Calculated properties

[r²SCAN+SOC] orthorhombic WAu5 in Cmmm: formation energy = 0.39 eV per atom
[optB88-vdW] trigonal Nb3TiC2Sn2 in P3m1 (remark: doubtful: it includes the strain energy of another functional's geometry): formation energy = -0.55 eV per atom